Calculated properties

F4OW in I4, N incorporated on the O sublattice (N_O) by DD-RSH-CAM (remark: further charges may be stable) => transition level above valence band (+3/+2) 3.44 eV, transition level below conduction band (+3/+2) 5.60 eV, transition level above valence band (+2/+1) 3.98 eV, transition level below conduction band (+2/+1) 5.06 eV, transition level above valence band (+1/0) 4.07 eV, transition level below conduction band (+1/0) 4.97 eV
Ba2FeS5Sb in Pnma, (100)-oriented surface, S-terminated, with Sb beneath by r2SCAN+rVV10 => moment within spheres of topmost atoms (Fe) 3.50 μB
BGa7N8 in Cm, (021)-oriented surface, N-terminated, with Ga4N3 beneath, from the bulk band edges by DFT-r2SCAN => electron affinity 2.63 eV
MAB phase AlB2Mn2, (001)-oriented surface, terminated by a half layer of AlB2, with 2 Mn beneath by DFT-r2SCAN => tensile surface stress averaged over directions 1.0 N/m